Computed values

At the the RPA on formation and cohesion (on r2SCAN's orbitals) level, CoNi₄Be₈ (R3̄m) (remark: from ferromagnetic hcp Co) shows a formation energy by the RPA of -0.31 eV per atom.
At the isotropic Eliashberg theory in r2SCAN level, InTi3N2 (P63/mmc) (spin-orbit: if heavy) shows a superconducting temperature by isotropic Eliashberg theory of 7.5 K.
At the r2SCAN+rVV10 level, ScAsTe₃ (Pnma) shows a magnetic moment of 0.0 μB per atom.
At the DFT-r2SCAN level, RbBaYWO6 (P42/mmc) shows a bulk modulus of 146 GPa.